Simulation summary

## SrMoPO$_{2}$ (P4/mmm), at a pressure of 16 GPa
PBEsol+DMFT results
largest long-lived d-shell local moment in the paramagnetic state: 0.135 μ_B
largest equal-time local magnetic moment of any d shell: 1.696 μ_B
quasiparticle mass enhancement: 1.119

## TaCoIr (Pmma)
PBEsol+DMFT results
largest long-lived d-shell local moment in the paramagnetic state: 0.171 μ_B
largest equal-time local magnetic moment of any d shell: 1.471 μ_B
quasiparticle mass enhancement: 1.260

## Ag2MnCl4 (I-4)
PBEsol+DMFT results
largest long-lived d-shell local moment in the paramagnetic state: 4.861 μ_B
largest equal-time local magnetic moment of any d shell: 4.875 μ_B

## Y$_{3}$Ni$_{3}$Cd$_{2}$N$_{2}$ (R$\bar{3}$m), lattice parameters set to Y$_{3}$Ni$_{3}$Zn$_{2}$N$_{2}$ values
PBEsol+DMFT results
largest long-lived d-shell local moment in the paramagnetic state: 0.070 μ_B
largest equal-time local magnetic moment of any d shell: 1.001 μ_B
quasiparticle mass enhancement: 1.212

## D019 Fe$_{3}$Ga, ε$_{biax}$ = +1.5% in the (0001) plane
PBEsol+DMFT results
largest long-lived d-shell local moment in the paramagnetic state: 1.534 μ_B
largest equal-time local magnetic moment of any d shell: 2.220 μ_B
quasiparticle mass enhancement: 3.967

## TaNi7 (P-6m2)
PBEsol+DMFT results
largest long-lived d-shell local moment in the paramagnetic state: 0.295 μ_B
largest equal-time local magnetic moment of any d shell: 1.045 μ_B
quasiparticle mass enhancement: 1.722

## Mn$_{2}$Ir$_{5}$Rh$_{5}$ (Pmmm), +4.5% shear, axes [010] and [100]
PBEsol+DMFT results
largest long-lived d-shell local moment in the paramagnetic state: 2.769 μ_B
largest equal-time local magnetic moment of any d shell: 3.183 μ_B

## FeCo$_{2}$Ga (Fm$\bar{3}$m), +1.6% (001) biaxial strain, out-of-plane dimension fixed
PBEsol+DMFT results
largest long-lived d-shell local moment in the paramagnetic state: 2.612 μ_B
largest equal-time local magnetic moment of any d shell: 2.810 μ_B

## ZrFe$_{2}$B$_{4}$ (Immm)
PBEsol+DMFT results
largest long-lived d-shell local moment in the paramagnetic state: 0.804 μ_B
largest equal-time local magnetic moment of any d shell: 1.885 μ_B
quasiparticle mass enhancement: 2.040

## Ti$_{4}$Ir$_{2}$Co (R$\bar{3}$m)
PBEsol+DMFT results
largest long-lived d-shell local moment in the paramagnetic state: 0.498 μ_B
largest equal-time local magnetic moment of any d shell: 1.610 μ_B
quasiparticle mass enhancement: 1.419

## Zr$_{3}$Ti$_{3}$Ga$_{2}$ (P$\bar{6}$m2)
PBEsol+DMFT results
largest long-lived d-shell local moment in the paramagnetic state: 0.239 μ_B
largest equal-time local magnetic moment of any d shell: 1.663 μ_B
quasiparticle mass enhancement: 1.189

## ReCoGe (P$\bar{6}$2m)
PBEsol+DMFT results
largest long-lived d-shell local moment in the paramagnetic state: 0.285 μ_B
largest equal-time local magnetic moment of any d shell: 1.414 μ_B
quasiparticle mass enhancement: 1.359

## CaNiPt$_{3}$S$_{5}$O$_{3}$ (Cm)
PBEsol+DMFT results
remark: not the ground state
largest long-lived d-shell local moment in the paramagnetic state: 1.730 μ_B
largest equal-time local magnetic moment of any d shell: 1.814 μ_B

## Fe$_{2}$Rh$_{8}$Zn$_{2}$SnPb$_{3}$ (I4/mmm), +1.6% [001] uniaxial strain
PBEsol+DMFT results
largest long-lived d-shell local moment in the paramagnetic state: 2.858 μ_B
largest equal-time local magnetic moment of any d shell: 2.979 μ_B

## Mn$_{6}$CN$_{2}$ (P$\bar{3}$1m), at a pressure of 10 GPa
PBEsol+DMFT results
largest long-lived d-shell local moment in the paramagnetic state: 1.239 μ_B
largest equal-time local magnetic moment of any d shell: 2.323 μ_B
quasiparticle mass enhancement: 2.743

## LaCoPdSb2 (P4/nmm)
PBEsol+DMFT results
largest long-lived d-shell local moment in the paramagnetic state: 0.144 μ_B
largest equal-time local magnetic moment of any d shell: 1.357 μ_B
quasiparticle mass enhancement: 1.192